First-principles data

| Crystal | Case | Method | E_strained − E_unstrained [meV per atom] | Applied uniaxial stress (σ > 0 for tension) [GPa] |
|---|---|---|---|---|
| CaF2-type PtAl2 | +2% uniaxial strain parallel to [111] | EAM (force field) | -1.693 | -1.706 |